Computed values

| formula | space group | system | theory | remark | change in defect formation energy at -2% biaxial strain in the (001) plane, most favorable orientation, charge state 0 [meV] |
|---|---|---|---|---|---|
| zinc-blende InP | F-43m | Si on In's site next to a vacancy of P, in its lowest form at each charge | HSE | it may have changed its form | -435 |